beta-Si<sub>3</sub>N<sub>4</sub> (space group P6<sub>3</sub>/m), boron–hydrogen complex (B<sub>Si</sub>–H<sub>i</sub>), charge 0, C1 symmetry, local vibrational mode: the highest of 4, mainly a stretch of N-H by DFT-r2SCAN -> harmonic frequency ω 3516 1/cm, ω<sub>harm</sub> (defect H → D) 2561 1/cm, harmonic LVM frequency for ¹⁵N instead of ¹⁴N at one nitrogen located 1.01 Å from the defect hydrogen 3509 1/cm
H-capped (001) face of silicon with 2×1 periodicity, band of the bend of SiH bonded to B and two Si (mixed with the wag of BH2 bonded to two Si; the lower in wavenumber of 2 such; one mode per cell) at the reacting site after the step BH3(g) + H* → BH2* + H2(g) (at a surface Si atom), 2.4 nm² surface cell by r2SCAN+rVV10 (remark: the product may have lower forms) -> harmonic frequency ω 562 1/cm, harmonic frequency with H replaced by D 402 1/cm
gaseous SrBr2⁺, doublet, cation of: strontium dibromide by ωB97X-D3(BJ) -> mode 1 harmonic frequency (3 modes sorted low to high) 148 1/cm, mode 2 harmonic frequency (3 modes sorted low to high) 170 1/cm, mode 3 harmonic frequency (3 modes sorted low to high) 245 1/cm
α-Al<sub>2</sub>O<sub>3</sub> (space group R-3c), carbon–carbon complex (C<sub>Al</sub>–C<sub>O</sub>), charge +3, C1 symmetry, local vibrational mode: the 3rd highest of 4, shared by the defect's C and C by RPBE at r2SCAN's lattice (remark: its lab check passed, but had no case like this; the structure may be metastable in r2SCAN) -> harmonic frequency ω 982 1/cm
(101) surface of α-cristobalite SiO<sub>2</sub> with 4.9 Q³ silanols/nm², band of the scissor of NH2 bonded to Mo (one mode per cell) at the reacting site after the step O-MoCl4* + NH3 → O-MoCl3(NH2)* + HCl (earlier: MoCl5 binds at O-H and loses Cl as HCl), 1.6 nm² surface cell by rev-vdW-DF2 (remark: such values missed their lab check in r2SCAN+rVV10; the product may have lower forms) -> harmonic frequency ω 1499 1/cm
4H-SiC, carbon–oxygen complex (C<sub>i</sub>–O<sub>i</sub>), 4H polytype, charge +1, Cs symmetry, local vibrational mode: the 3rd highest of 4 by DFT-r2SCAN -> harmonic frequency ω 1050 1/cm, harmonic frequency with ¹³C substituted for ¹²C at the defect C atom 1045 1/cm, harmonic vibrational frequency with ¹⁸O substituted for ¹⁶O at the defect O atom 1013 1/cm
gaseous AlFCl⁺, singlet, cation of: chlorofluoroaluminium by ωB97X-D3(BJ) -> mode 1 harmonic frequency (4 modes sorted low to high) 168 1/cm, mode 2 harmonic frequency (4 modes sorted low to high) 170 1/cm, mode 3 harmonic frequency (4 modes sorted low to high) 546 1/cm, mode 4 harmonic frequency (4 modes sorted low to high) 1048 1/cm
bare AlN(10-10), gain peak (mostly the antisymmetric C-H stretch of CH3 bonded to Si) in the infrared difference spectrum (after less before, reacting groups only, field normal to the surface, 20 cm-1 line width) of the step SiMe3(NMe2) → SiMe3* + NMe2*, 0.9 nm² surface cell by r2SCAN+rVV10 (remark: the product may have lower forms) -> harmonic frequency ω 3095 1/cm
monoclinic HfO<sub>2</sub> (space group P2<sub>1</sub>/c), nitrogen–strontium complex (N<sub>O</sub>–Sr<sub>Hf</sub>), charge +3, at a 3-fold site of O, C1 symmetry, local vibrational mode: the highest of 2, mainly a stretch of O-N by DFT-r2SCAN (remark: its lab check passed, but had no case like this) -> harmonic frequency ω 1314 1/cm, localised-mode wavenumber in the harmonic approximation for ¹⁵N rather than ¹⁴N on the defect's N site 1288 1/cm, harmonic wavenumber after ¹⁶O → ¹⁸O isotopic substitution of one oxygen atom 1.25 Å from the defect's nitrogen 1287 1/cm
gaseous PtI2⁺, doublet, cation of: platinum diiodide by ωB97X-D3(BJ) (remark: the ion may have a lower form) -> mode 1 harmonic frequency (3 modes sorted low to high) 60 1/cm, mode 2 harmonic frequency (3 modes sorted low to high) 230 1/cm, mode 3 harmonic frequency (3 modes sorted low to high) 266 1/cm
gaseous NBr3, name: nitrogen tribromide by ωB97X-D3(BJ) -> mode 1 harmonic frequency (6 modes sorted low to high) 164 1/cm, mode 2 harmonic frequency (6 modes sorted low to high) 165 1/cm, mode 3 harmonic frequency (6 modes sorted low to high) 234 1/cm, mode 4 harmonic frequency (6 modes sorted low to high) 459 1/cm, mode 5 harmonic frequency (6 modes sorted low to high) 692 1/cm, mode 6 harmonic frequency (6 modes sorted low to high) 692 1/cm
otherwise H-covered Ge(110), band of the antisymmetric deformation of SiH3 bonded to Ge (2 modes per cell) at the reacting site after the step SiH4(g) → SiH3* + H* (at two bonded surface atoms (bare Ge and bare Ge)), 1.4 nm² cell by r2SCAN+rVV10 (remark: the product may have lower forms) -> intensity-weighted band center in the harmonic approximation 934 1/cm, harmonic frequency with H replaced by D 670 1/cm